First-principles data

Formula; Space group; Functional; Result
CaB2C6; Fmm2; r²SCAN+rVV10; "aa component of the lattice thermal conductivity tensor at room temperature (BTE with r2SCAN force constants) 79.88 W/m-K; component of the lattice thermal conductivity tensor along b at room temperature (DFT-r2SCAN, BTE) 11.06 W/m-K; lattice thermal conductivity along the c axis at room temperature (BTE, r2SCAN) 68.82 W/m-K; phonon MFP at 50% of cumulative κ_L at room temperature from the Boltzmann transport equation with r2SCAN 32.5 nm; isotope-pure κ_ph at room temperature, averaged over directions (BTE, r2SCAN) 59.90 W/m-K; Γ_4ph/Γ_total of heat-carrying phonons at room temperature (r2SCAN, BTE) 4.9 %"
Ba3Sn2; I4/mmm; r²SCAN+rVV10; highest Drude plasma frequency along any direction 4.22 eV
Nb5Rh; C2/m; r2SCAN meta-GGA; "principal plasma energy ratio ħω_p,mid/ħω_p,max 0.98; planar-surface α_s 29 %; light transmittance τ_v of a layer of thickness 10 nm under daylight illumination 16 %; Q_LSP (−ε′/ε″) at 633 nm 0.49; reflectance R at λ = 633 nm 69 %; difference in %R between polarizations (λ = 633 nm) 1 points"
Sc3Be2Si4; C2/m; r2SCAN meta-GGA; formation enthalpy -0.6 eV/atom